First-principles data

LDA (VWN) run on tetragonal Cu1 Si2 Zr1 (#129), ε_biax = -3% in the (001) plane, all other strains zero finished: electronic density of states near the Fermi level (within about 0.2 eV) = 0.395 states/eV per atom